Simulation summary

bare Si(001)-2×1, band of the Si-Si stretch of SiH2 bonded to C and Si (mixed with the motion of the slab's own bonds; one mode per cell) at the reacting site after the step SiH3CH3(g) → SiH2CH3* + H* (at the two atoms of one dimer (bare Si and bare Si)), simulation cell of 2.4 nm²
functional: r²SCAN+rVV10
remark: the product may have lower forms
mean length of the bonds involved in the stretch: 2.339 Å
longitudinal Cartesian force constant between the bonded atoms: 8.9 eV/Å²
relative contribution of the named vibration to the band: 56 %